DFT results

Compound & Case & Method & Remark & Estimated kinetic energy remaining in the outward motion of H once free of the surface, given a recoil of 3.809 eV [eV] & Estimated kinetic energy remaining in the outward motion of H once free of the surface, given a recoil of 5.421 eV [eV] \\
\hline
H-terminated Si(111) with an additional 10.4 H per nm² & recoil ejection of H from the surface, kick along the outward normal to the H atom, which has 1 H-Si bond to the surface and is outermost, 1.15 nm² cell at 0 K & r2SCAN molecular dynamics & not checked against measurements & 0.08 & 1.73 \\